DFT results

Crystal  Symmetry  Case  Method  Remark  Result
Cl atom elimination from SnCl(OH)2 upon gas-phase electron capture to leave the Sn(OH)2⁻ anion  -  -  CCSD(T)//ωB97X-D3(BJ)  not checked against measurements  thermochemical onset at 0 K 1.21 eV
InN  P63mc  Frank–Shockley partial, Burgers vector 1/6⟨2-203⟩, line along ⟨11-20⟩, fault plane (0001), lowest core structure found, dipole array with cores 15 Å apart  r2SCAN  the same calculation in HSE06 missed its lab check; the cell has little or no gap, so it may not be converged; bands overlap or are partly filled  E_HOMO − E_VBM(bulk) over both dislocation cores, with bulk Eg = 0.08 eV 0.95 eV; lowest unoccupied state above the bulk valence band maximum, over both dislocation cores, for a bulk band gap of 0.08 eV 1.00 eV
gas-phase reaction SiCl3CH3 → SiCl2CH3 + Cl  -  -  optB88-vdW//PBE0-D3(BJ)  not checked against measurements  molar reaction enthalpy at 298 K 445.0 kJ mol⁻¹
scission of surface-bound SiF(CH3)3 into surface-bound SiF(CH3)2 and CH3 on Ru(0001)  -  -  rev-vdW-DF2  not checked against measurements  reaction energy relative to isolated adsorbed species, without coadsorbate interactions -0.85 eV
gas-phase reaction MoO2Br2 + Si(OH)(OSiH3)3 → MoO2(OSi(OSiH3)3)Br + HBr  -  second reactant: a molecular model of a lone silanol; surface modeled: silica  transition-state theory with Eckart tunneling on PBE0-D3(BJ)//ωB97X-D3(BJ)  not checked against measurements  log₁₀ of the rate coefficient in cm³ molecule⁻¹ s⁻¹ at 100 °C in the high-pressure limit -21.4; log₁₀ of the rate coefficient in cm³ molecule⁻¹ s⁻¹ at 200 °C in the high-pressure limit -20.6; log₁₀ of the rate coefficient in cm³ molecule⁻¹ s⁻¹ at 300 °C in the high-pressure limit -20.0; log₁₀ of the rate coefficient in cm³ molecule⁻¹ s⁻¹ at 400 °C in the high-pressure limit -19.6
N on O's site in amorphous In-Ga-Zn oxide (In:Ga:Zn = 5:1:6)  -  at an O site originally bonded to Zn at 1.91 Å, Zn at 1.93 Å, Zn at 1.94 Å, Zn at 1.98 Å, Fermi level at the conduction band minimum, against ½N2 and ½O2  r2SCAN  a learned potential made the glass; not checked against measurements, and a related check on crystals missed; one site in one model; the holes would rather be in the valence band  formation energy in charge state +1 5.95 eV
a-Si2N2O (1.7 NH2 nm⁻², 3.4 OH nm⁻², 3.4 NH nm⁻²)  -  etch step (*NH)(*O)SiF2 + HF(g) + HF(g) → (*O)SiF3···*NH2 + HF(g) (HF adding across the Si-N back bond, with a second HF as the proton's relay; once the site has reacted with 1 HF), before the step, the reacting Si has bonded neighbors F at 1.58 and 1.60 Å, O at 1.62 Å and N at 1.68 Å, simulation cell area 1.18 nm²  HSE06-D3(BJ)//r²SCAN+rVV10  not checked against measurements; its edge-sharing tetrahedra may be unusually reactive; one patch of a glass that a learned potential made; one site of one small amorphous model; the surface is metastable, as it has a lower form  energy of the separated products relative to the separated reactants -0.28 eV; reaction energy before product desorption (relative to isolated reactants) -0.86 eV; desorption energy of the gas-phase product 0.58 eV
O vacancy in the vicinity of the a-In3GaZn2O8/a-Al2O3 interface  -  0.6 Å into the amorphous In3GaZn2O8 from interface 2, total charge 0, reaction: the O vacancy + H2 → 2 H on its cations  r2SCAN  one path at one site in one model; the products have a lower arrangement; not checked against measurements  energy of the reaction-path end point relative to the neutral site and H2 at infinite separation 0.07 eV